Computed values

At the r2SCAN energies of spin-polarised determinants level, the NV⁻ colour centre with one back-position Ge atom in diamond strained by (−2, +1, −2)% shows an E(S=0) − E(S=1) of 0.20 eV.

At the r2SCAN energies of spin-polarised determinants level, the NV defect in the −1 charge state in zinc-blende SiC with carbon in the side position and tin in the back position at a strain of (+0.5%, +0.5%, 0%) shows an E(S=0) − E(S=1) of 0.053 eV.